Calculated properties

According to optB88-vdW//rev-vdW-DF2, the reaction Al(N(CH3)2)2(Cp)* → Al(N(CH3)2)(Cp)* + N(CH3)2* on Al/Cu-terminated θ-CuAl2(101) (remark: the same calculation in rev-vdW-DF2 missed its lab check; the surface itself rearranges) has an activation barrier from the adsorbed reactant of 0.35 eV.
At the optB88-vdW//rev-vdW-DF2 level, NH3* dissociation to NH2* + H* on CO/Ir(111) with 7.8 CO species/nm² (1.03 nm² cell) (remark: the same calculation in rev-vdW-DF2 missed its lab check on clean surfaces' barriers; the layer rearranges into a higher form than its reference, and a lower one may exist) shows an activation barrier from the adsorbed reactant of 1.42 eV, a reverse activation barrier from the separately adsorbed products of 0.99 eV, an energy of the transition state relative to the gas-phase reactant of 0.51 eV and an energy of the transition state less that on the clean surface, both relative to the gas of 0.46 eV.